Computed values

MgZnLa₂Ge₂ (Immm) was studied in SOGGA, where its calculated band-gap energy equals 0.0 eV.